Task: estimate the DFT-HSE06 result for the (100) surface of Mg2ScZn [I4/mmm] (9.0 Å film).
Answer: density of states within about 0.2 eV of the Fermi level 0.479 states/eV per atom

Task: estimate the DFT-PBEsol result for the (010) surface of Tb2Fe2CSi2 [C2/m] (5.8 Å film).
Answer: density of states within about 0.2 eV of the Fermi level 2.502 states/eV per atom, spin polarisation near the Fermi level -68.27 % and largest spin moment on one atom 5.917 μB

Task: estimate the DFT-r2SCAN result for Ag5Al4 [I4/mmm].
Answer: density of states within about 0.2 eV of the Fermi level 0.316 states/eV per atom

Task: estimate the DFT-PBEsol result for the (0 1 0) facet of ordered Sr0.5Ca0.5Ga [Amm2, orthorhombic] (4.1 Å film) (remark: doubtful).
Answer: density of states within about 0.2 eV of the Fermi level 0.482 states/eV per atom

Q: What does DFT-r2SCAN give for the (0 0 1) facet of CmAs [Fm-3m, cubic] (5.8 Å film)?
A: The density of states within about 0.2 eV of the Fermi level is 0.082 states/eV per atom, the spin polarisation near the Fermi level is 87.12 % and the largest spin moment on one atom is 6.593 μB.

Task: estimate the PBEsol+SOC result for the (1 0 1) facet of tetragonal U3Si (4.8 Å film).
Answer: density of states within about 0.2 eV of the Fermi level 2.946 states/eV per atom

Task: estimate the DFT-r2SCAN result for the (1 0 0) facet of Hf2Zr2Nb3N7 (hafnium zirconium niobium nitride) [C2/m, monoclinic] (9.9 Å film) (remark: doubtful).
Answer: density of states within about 0.2 eV of the Fermi level 0.450 states/eV per atom

Q: What does DFT-HSE06 give for the (0 1 0) facet of Au2Sn2Sb (gold tin antimonide) [Cmc21, orthorhombic] (6.3 Å film) (remark: doubtful)?
A: The density of states within about 0.2 eV of the Fermi level is 0.437 states/eV per atom.